Computed values

formula, space group, functional, remark, excess enthalpy over a mechanical mixture of I4/mcm SrTiO3 and I4/mcm BaTiO3 [meV per atom]
ordered Ba0.5Sr0.5TiO3, No. 225, DFT-PBE, doubtful: the cell and its end members may not have kept one structure, 6.651